DFT results

Formula  Symmetry  Case  Method  Remark  Result
Ti2Hf3S10  No. 12  -  r²SCAN  doubtful: it includes the strain energy of another functional's geometry  E_form -1.69 eV per atom
(001) Al2Ti surface  No. 141  12.1 Å film  MACE-MPA-0 (machine-learned potential)  -  γ_surf 1.67 J/m^2
(110) AlLa2Mg surface  No. 225  10.8 Å film  r²SCAN  -  N(E) within ~0.2 eV of EF 0.790 states/eV per atom
Cd5MgSe2Te4  No. 156  arsenic dopant on a tellurium site (site 3 of 4), 1 in 12  PBEsol  -  ΔE_sub 1.64 eV